Simulation summary

compound; case; theory; remark; dissociation energy at 0 K [eV]
gas-phase dissociation MoF5(hmds)⁺ → MoF5⁺ + hmds; hmds: bis(trimethylsilyl)amido; ωB97M-V//ωB97X-D3(BJ); "not checked against measurements; the ion is at best metastable"; 3.13